{"formula": "freestanding HfO2 thin film with (111) orientation and 5 cation layers derived from the R3 bulk structure", "case": "(hkl) referred to 5.1 × 5.1 × 5.1 Å, 1 HF adsorbed on either face per 44 Å² cell, faces denoted by the polarization sense as cut", "xc": "one-shot HSE06 on r2SCAN+rVV10 orbitals and geometries", "remark": "not checked against measurements; the film left that phase as it relaxed, and what it became depends on the search", "excess energy per surface area (mean of both faces, relative to the crystal and free HF at 0 K) [J/m²]": 0.155, "energy relative to the bulk monoclinic (P21/c) phase and free HF at 0 K [meV per cation]": 253.6}